Computed values

Within HSE06, the (N$_{\mathrm{O}}$–Nb$_{\mathrm{Sn}}$) defect complex in cassiterite (stannic oxide) (most stable geometry for each charge state) (remark: the pair may not be bound; the supercell may bias an open shell's anisotropy; not checked against measurements) is found to have a minimum principal component of the elastic dipole tensor, charge state +1, Fermi level at the valence band maximum (positive for expansion) of -1.3 eV, an intermediate principal double-force moment of the defect (elastic dipole, positive = expansive), charge +1, Fermi level at the top of the valence band of 1.4 eV and a highest principal component of the elastic dipole tensor, P$_{max}$ (charge state +1, Fermi level at the valence band maximum, positive for expansion of the host) of 2.2 eV.